Relaxed structures from a DFT study of C on O's site next to La on Zr's site in HfZrO4 (Pc); polar orthorhombic phase, Hf and Zr in alternate (001) planes, on the O site with 1 Hf and 2 Zr at a mean 2.11 Å

They can include metastable forms, forms that only their symmetry keeps from distorting, and reference structures, such as a clean host or a free molecule. Many lattices were held, and may come from another functional. Learned potentials proposed many of the starting structures, and made any amorphous part.

A supercell with the defect (1 C, 24 Hf, 1 La, 95 O and 23 Zr atoms, net moment 1 μB), relaxed in HSE06:
144
Lattice="-5.2731 -10.1022 5.0861 -5.25 5.0511 -10.1482 5.2808 -5.0511 -10.1641" pbc="T T T"
Zr -0.143 -1.145 -17.722
O -1.382 -4.846 -16.512
O -1.392 0.179 -16.499
O -0.703 -2.188 -15.961
Hf -2.426 -6.206 -15.295
Hf 0.198 -3.873 -15.252
Hf -2.446 -1.173 -15.222
O -3.711 -5.125 -14.043
O -1.142 -4.85 -13.984
O -3.807 -0.178 -13.96
O -1.18 0.179 -13.955
O -3.837 -9.968 -13.872
O -1.959 -7.149 -13.482
O 0.716 -2.861 -13.456
C -4.348 -8.699 -13.438
O -4.542 -2.862 -13.419
O -1.904 -2.161 -13.434
La -5.248 -6.459 -12.691
Zr -0.121 -6.204 -12.736
Zr 2.463 -3.869 -12.719
Zr -2.744 -3.838 -12.681
Zr -0.135 -1.181 -12.674
Zr -2.772 1.191 -12.666
Zr -2.434 -8.757 -12.399
O 3.83 -4.897 -11.481
O 1.229 -5.263 -11.421
O -1.332 -4.874 -11.415
O -4.033 -0.145 -11.402
O -1.387 0.199 -11.402
O -3.943 -10.349 -11.337
O -1.293 -10.045 -11.314
O -3.897 -5.137 -11.331
O -0.867 -7.428 -11.066
O 1.899 -2.855 -10.925
O -3.349 -2.784 -10.887
O -5.964 -2.186 -10.856
O -0.719 -2.191 -10.877
O -3.406 -7.82 -10.8
O -3.327 2.209 -10.84
O -6.038 -7.326 -10.63
Hf 2.819 -6.242 -10.16
Hf 0.201 -3.866 -10.162
Hf -2.438 -11.336 -10.117
Hf -5.048 -8.979 -10.098
Hf 0.223 -8.966 -10.143
Hf -2.429 -6.15 -10.117
Hf -5.068 -3.869 -10.141
Hf -2.444 -1.151 -10.139
Hf -5.07 1.206 -10.139
O 4.066 -4.946 -8.975
O -1.181 -9.928 -8.872
O 1.424 -5.249 -8.904
O -1.192 -4.873 -8.892
O -3.823 -0.14 -8.88
O -6.441 0.191 -8.886
O -1.191 0.202 -8.883
O -3.802 -10.295 -8.839
O -3.826 -5.234 -8.847
O -6.443 -4.859 -8.846
O 0.707 -7.909 -8.388
O -1.906 -7.231 -8.365
O 3.351 -7.24 -8.36
O -4.521 2.284 -8.375
O -1.91 -12.302 -8.331
O -4.567 -7.955 -8.271
O -4.548 -2.86 -8.35
O 0.662 -2.903 -8.348
O -7.189 -2.169 -8.335
O -1.937 -2.164 -8.346
O -7.228 -7.186 -8.228
Zr -0.138 -11.275 -7.619
Zr -2.765 -8.911 -7.589
Zr 2.482 -8.9 -7.622
Zr -5.412 -6.242 -7.595
Zr -0.154 -6.243 -7.592
Zr -8.033 -3.867 -7.603
Zr -2.785 -3.852 -7.584
Zr 2.448 -3.89 -7.629
Zr -5.407 -1.181 -7.618
Zr -0.145 -1.187 -7.612
Zr -2.766 1.192 -7.604
O 1.221 -10.265 -6.361
O -1.402 -9.923 -6.356
O -1.406 0.16 -6.353
O -4.036 -10.281 -6.309
O -9.285 -5.29 -6.315
O -4.044 -5.236 -6.313
O 1.214 -5.241 -6.33
O -1.412 -4.874 -6.331
O -6.669 -4.849 -6.287
O -4.041 -0.184 -6.346
O -0.727 -12.259 -5.801
O -3.347 -7.905 -5.773
O 1.906 -7.877 -5.834
O -0.724 -7.252 -5.798
O -3.357 -2.856 -5.796
O 1.893 -2.852 -5.821
O -8.658 -2.826 -5.836
O -5.98 -2.192 -5.801
O -0.728 -2.206 -5.798
O -3.335 2.149 -5.78
O -5.989 -7.218 -5.73
Hf 0.095 -13.999 -5.283
Hf -2.472 -11.255 -5.079
Hf -5.069 -8.929 -5.054
Hf 0.174 -8.927 -5.058
Hf -5.081 -3.878 -5.059
Hf 0.185 -3.877 -5.079
Hf -2.443 -1.177 -5.088
Hf -7.662 -6.227 -5.044
Hf -2.443 -6.231 -5.049
O -1.276 -9.865 -3.867
O -3.858 -10.312 -3.797
O -3.81 -5.225 -3.799
O -6.408 -4.87 -3.75
O -1.184 -4.875 -3.812
O -3.83 -0.185 -3.827
O -1.198 0.161 -3.838
O -2.018 -12.395 -3.381
O -4.544 -7.946 -3.262
O -4.572 -2.864 -3.276
O 0.704 -2.881 -3.284
O -1.934 -2.19 -3.291
O -7.208 -7.19 -3.244
O -1.93 -7.214 -3.237
Zr -0.159 -1.212 -2.568
Zr -2.743 -8.957 -2.521
Zr -5.375 -6.279 -2.511
Zr -0.146 -6.233 -2.523
Zr -2.777 -3.872 -2.531
O -4.037 -10.295 -1.252
O -4.012 -5.254 -1.252
O -1.407 -4.859 -1.258
O -1.412 -9.916 -1.196
O -0.745 -2.208 -0.758
O -3.35 -7.908 -0.699
O -5.994 -7.32 -0.723
O -3.391 -2.861 -0.724
Hf -2.449 -11.291 0.04
Hf -5.07 -8.95 0.012
Hf -2.438 -6.236 -0.003
O -3.838 -10.288 1.284
O -3.83 -5.236 1.261
O -4.581 -7.948 1.832
